First-principles data

gaseous SnClI3, name: chlorotriiodotin / binary-encounter-Bethe (BEB) theory on G0W0 levels//ωB97X-D3(BJ) (remark: not checked against measurements) / electron-impact total ionization cross section (TICS) at 100 eV 20.8 Å² / electron-impact total ionization cross section (TICS) at 200 eV 15.1 Å² / electron-impact total ionization cross section (TICS) at 500 eV 8.23 Å² / electron-impact total ionization cross section (TICS) at 1000 eV 4.84 Å²
gaseous CoCl2(OH2), name: aquadichlorocobalt / binary-encounter-Bethe (BEB) theory on G0W0 levels//ωB97X-D3(BJ) (remark: not checked against measurements) / electron-impact total ionization cross section (TICS) at 100 eV 12.3 Å² / electron-impact total ionization cross section (TICS) at 200 eV 10.3 Å² / electron-impact total ionization cross section (TICS) at 500 eV 6.43 Å² / electron-impact total ionization cross section (TICS) at 1000 eV 4.01 Å²
gaseous NbF5(SMe2), name: (dimethyl sulfide)pentafluoroniobium / binary-encounter-Bethe (BEB) theory on G0W0 levels//ωB97X-D3(BJ) (remark: not checked against measurements) / electron-impact total ionization cross section (TICS) at 100 eV 18.9 Å² / electron-impact total ionization cross section (TICS) at 200 eV 16.3 Å² / electron-impact total ionization cross section (TICS) at 500 eV 10.3 Å² / electron-impact total ionization cross section (TICS) at 1000 eV 6.43 Å²
gaseous ZrO(OH)2, name: dihydroxooxozirconium / binary-encounter-Bethe (BEB) theory on G0W0 levels//ωB97X-D3(BJ) (remark: not checked against measurements) / electron-impact total ionization cross section (TICS) at 100 eV 10.6 Å² / electron-impact total ionization cross section (TICS) at 200 eV 8.95 Å² / electron-impact total ionization cross section (TICS) at 500 eV 5.51 Å² / electron-impact total ionization cross section (TICS) at 1000 eV 3.41 Å²
gaseous WH2F4, name: tetrafluorodihydridotungsten / binary-encounter-Bethe (BEB) theory on G0W0 levels//ωB97X-D3(BJ) (remark: not checked against measurements) / electron-impact total ionization cross section (TICS) at 100 eV 9.72 Å² / electron-impact total ionization cross section (TICS) at 200 eV 8.78 Å² / electron-impact total ionization cross section (TICS) at 500 eV 5.73 Å² / electron-impact total ionization cross section (TICS) at 1000 eV 3.64 Å²
gaseous VO(OH)3, name: trihydroxooxovanadium / binary-encounter-Bethe (BEB) theory on G0W0 levels//ωB97X-D3(BJ) (remark: not checked against measurements) / electron-impact total ionization cross section (TICS) at 100 eV 11.0 Å² / electron-impact total ionization cross section (TICS) at 200 eV 9.61 Å² / electron-impact total ionization cross section (TICS) at 500 eV 6.09 Å² / electron-impact total ionization cross section (TICS) at 1000 eV 3.81 Å²
gaseous MgFCl, name: chlorofluoromagnesium / binary-encounter-Bethe (BEB) theory on G0W0 levels//ωB97X-D3(BJ) (remark: not checked against measurements) / electron-impact total ionization cross section (TICS) at 100 eV 6.80 Å² / electron-impact total ionization cross section (TICS) at 200 eV 5.43 Å² / electron-impact total ionization cross section (TICS) at 500 eV 3.23 Å² / electron-impact total ionization cross section (TICS) at 1000 eV 1.96 Å²
gaseous NiCl2(OH2), name: aquadichloronickel / binary-encounter-Bethe (BEB) theory on G0W0 levels//ωB97X-D3(BJ) (remark: not checked against measurements) / electron-impact total ionization cross section (TICS) at 100 eV 12.1 Å² / electron-impact total ionization cross section (TICS) at 200 eV 10.2 Å² / electron-impact total ionization cross section (TICS) at 500 eV 6.44 Å² / electron-impact total ionization cross section (TICS) at 1000 eV 4.04 Å²
gaseous MoHF4, name: tetrafluorohydridomolybdenum / binary-encounter-Bethe (BEB) theory on G0W0 levels//ωB97X-D3(BJ) (remark: not checked against measurements) / electron-impact total ionization cross section (TICS) at 100 eV 9.35 Å² / electron-impact total ionization cross section (TICS) at 200 eV 8.53 Å² / electron-impact total ionization cross section (TICS) at 500 eV 5.61 Å² / electron-impact total ionization cross section (TICS) at 1000 eV 3.57 Å²
gaseous GaCl2(OiPr), name: dichloro(isopropoxo)gallium / binary-encounter-Bethe (BEB) theory on G0W0 levels//ωB97X-D3(BJ) (remark: not checked against measurements) / electron-impact total ionization cross section (TICS) at 100 eV 18.8 Å² / electron-impact total ionization cross section (TICS) at 200 eV 15.2 Å² / electron-impact total ionization cross section (TICS) at 500 eV 9.22 Å² / electron-impact total ionization cross section (TICS) at 1000 eV 5.70 Å²
gaseous AlMe2(NCO), name: (isocyanato)dimethylaluminium / binary-encounter-Bethe (BEB) theory on G0W0 levels//ωB97X-D3(BJ) (remark: not checked against measurements) / electron-impact total ionization cross section (TICS) at 100 eV 13.5 Å² / electron-impact total ionization cross section (TICS) at 200 eV 10.8 Å² / electron-impact total ionization cross section (TICS) at 500 eV 6.38 Å² / electron-impact total ionization cross section (TICS) at 1000 eV 3.87 Å²
gaseous SeH(CF3), name: hydrido(trifluoromethyl)selenium / binary-encounter-Bethe (BEB) theory on G0W0 levels//ωB97X-D3(BJ) (remark: not checked against measurements) / electron-impact total ionization cross section (TICS) at 100 eV 8.98 Å² / electron-impact total ionization cross section (TICS) at 200 eV 7.71 Å² / electron-impact total ionization cross section (TICS) at 500 eV 4.86 Å² / electron-impact total ionization cross section (TICS) at 1000 eV 3.04 Å²
gaseous Hf(CH2SiMe3)Cl3, name: trichloro(trimethylsilylmethyl)hafnium / binary-encounter-Bethe (BEB) theory on G0W0 levels//ωB97X-D3(BJ) (remark: not checked against measurements) / electron-impact total ionization cross section (TICS) at 100 eV 28.9 Å² / electron-impact total ionization cross section (TICS) at 200 eV 22.3 Å² / electron-impact total ionization cross section (TICS) at 500 eV 12.8 Å² / electron-impact total ionization cross section (TICS) at 1000 eV 7.67 Å²
gaseous CrO2Me2, name: dimethyldioxochromium / binary-encounter-Bethe (BEB) theory on G0W0 levels//ωB97X-D3(BJ) (remark: not checked against measurements) / electron-impact total ionization cross section (TICS) at 100 eV 12.7 Å² / electron-impact total ionization cross section (TICS) at 200 eV 10.7 Å² / electron-impact total ionization cross section (TICS) at 500 eV 6.61 Å² / electron-impact total ionization cross section (TICS) at 1000 eV 4.09 Å²
gaseous SOBr2, name: thionyl bromide / binary-encounter-Bethe (BEB) theory on G0W0 levels//ωB97X-D3(BJ) (remark: not checked against measurements) / electron-impact total ionization cross section (TICS) at 100 eV 12.3 Å² / electron-impact total ionization cross section (TICS) at 200 eV 9.52 Å² / electron-impact total ionization cross section (TICS) at 500 eV 5.48 Å² / electron-impact total ionization cross section (TICS) at 1000 eV 3.29 Å²
gaseous As(NCO)3, name: tris(isocyanato)arsine / binary-encounter-Bethe (BEB) theory on G0W0 levels//ωB97X-D3(BJ) (remark: not checked against measurements) / electron-impact total ionization cross section (TICS) at 100 eV 16.5 Å² / electron-impact total ionization cross section (TICS) at 200 eV 13.9 Å² / electron-impact total ionization cross section (TICS) at 500 eV 8.55 Å² / electron-impact total ionization cross section (TICS) at 1000 eV 5.28 Å²